Compound, Symmetry, System, Method, Remark, Result
trigonal In5AlAg6O12, "P-31m, No. 162", -, PBEsol, -, formation energy -1.25 eV per atom
trigonal VSiC2, "P3m1, No. 156", "Ga replacing Si (Ga_Si) (site 2 of 2), 1 of 8 replaced", r2SCAN, "doubtful: the average over energy may be far from the value at the Fermi level itself, and can even change the other way", density of states within about 0.4 eV of the Fermi level 0.366 states/eV per atom